Ca₄P₂I (R3̄m)
functional: r²SCAN+rVV10
magnetization M: 0.00 μ_B/atom

Ti2CO (I41/amd)
functional: r²SCAN
magnetization M: 0.00 μ_B/atom

Ta₂₁Se₄S₅ (C2/m)
functional: r²SCAN+rVV10
magnetization M: 0.00 μ_B/atom

Ba3O2(SO4) (Cmc21)
functional: r²SCAN
magnetization M: 0.00 μ_B/atom